Simulation summary

Q: What does PBE0@PBE give for Ba2YTaS6 (space group Fm-3m) (at 4 GPa)?
A: The calculated band gap is 1.96 eV.

Task: estimate the PBE result for Sn3SeTe2 (space group P-3m1) (+2.4% biaxial strain in the (0001) plane, other dimensions held) (remark: doubtful: so small a gap may close between the k-points).
Answer: calculated band gap 0.04 eV